Within DFT-HSE06, Ta-site Sc (ScTa) in RuMoTaTi [F4̄3m] (1/8 substitution) is found to have a near-Fermi-level density of states (DOS, window half-width ≈ 0.4 eV) of 0.652 states/eV per atom.